We ran DD-PBE0 on HSE06 geometries on Pt on Ge's site in diamond-cubic Ge [Fd-3m] (at the measured lattice, charge +1, spin 1/2, about C3v symmetry, nucleus: Ge with 4 Ge at 2.45 to 2.46 Å, 6.21 Å from the atom with the most spin, mean of 3 alike) (remark: sensitive to the k-mesh; the isotropic part lacks core polarization) and found that its isotropic ⁷³Ge hyperfine coupling a is -10.9 MHz and its axial ⁷³Ge hyperfine coupling b (A∥ = a + 2b) is -0.87 MHz.
When the point defect Mg_{Ge} in quartz-type GeO2 (charge +2, spin 2, about C1 symmetry, nucleus: Ge with 4 O at 1.74 to 1.80 Å, 1.8 Å from the atom with the most spin) is calculated with DD-PBE0 on HSE06 geometries (remark: a lower, rearranged state exists; the ground state is unsure; the isotropic part lacks core polarization), the isotropic ⁷³Ge hyperfine coupling a is 6.15 MHz and the axial ⁷³Ge hyperfine coupling b (A∥ = a + 2b) is 0.07 MHz.